Simulation summary

Within r2SCAN+SOC, Ga5AlPBi5 (space group P3m1) is found to have an atomic volume of 30.2 A^3/atom.

Cu$_{2}$Ga$_{2}$Se$_{3}$S (space group C2) (P = 2 GPa) was studied in r²SCAN (remark: without LO-TO splitting), where its top zone-centre optical mode equals 341 cm⁻¹.

Within LDA, Ba3La (space group P4/mmm) (remark: doubtful) is found to have a DOS near E$_{F}$ (about ±0.2 eV) of 1.161 states/eV per atom.

Within HSE06, ZrAuCu$_{4}$ (space group F$\bar{4}$3m) (-1.6% (111) biaxial strain) is found to have an atomic volume of 13.8 A^3/atom.

SrBi2O6 (space group P-31m) was studied in GGA-PBEsol, where its frequency of the lowest Γ-point optical mode (negative values denote imaginary frequencies) equals 80.81 cm⁻¹, its average high-frequency dielectric constant equals 4.456, its n$_{avg}$ (long-wavelength limit, mean over directions) equals 2.111 and its birefringence Δn (n$_{e}$ − n$_{o}$) equals -0.338.

NaSbSe2 (space group R-3m) (-0.75% biaxial strain in the (11-20) plane) was studied in r²SCAN, where its frequency of the lowest Γ-point optical mode (negative values denote imaginary frequencies) equals 46.09 cm⁻¹.

Within GGA-PBEsol, Pd$_{3}$PtAg$_{2}$S$_{6}$ (space group P$\bar{3}$m1) (P = 8 GPa) is found to have a computed band gap of 0.00 eV.

CsLi$_{2}$Sb (space group Pmmn) was studied in GGA-PBEsol, where its lattice constant a equals 4.779 angstrom, its b equals 7.426 angstrom, its unit-cell parameter c equals 6.939 angstrom, its ρ equals 3.622 g cm⁻³ and its mean nearest-neighbor separation equals 2.993 angstrom.

Within GGA-PBEsol, PbGe$_{9}$ (space group Cm) (remark: without LO-TO splitting) is found to have a top zone-centre optical mode of 276 cm⁻¹.

Ca3Ga6BiSb2 (space group C2/m) was studied in r²SCAN, where its formation enthalpy equals -0.36 eV atom⁻¹.

Within r²SCAN, Hg2Zn3S2Te3 (space group R3m) (+0.5% biaxial strain in the (10-10) plane) is found to have an energy relative to the unstrained structure of 0.334 meV/atom and a mean biaxial stress (tension positive) of 0.405 GPa.

ScPtP (space group P$\bar{6}$m2) was studied in PET-OMAD-S (machine-learned potential), where its elastic constant C$_{44}$ equals 55.41 GPa, its Voigt-Reuss-Hill Poisson ratio ν$_{VRH}$ equals 0.330, its v$_{L}$ (polycrystal) equals 4.578 km/s, its aggregate shear-wave velocity V$_{S}$ equals 2.308 km/s and its Debye temperature from elastic wave velocities equals 303.5 K.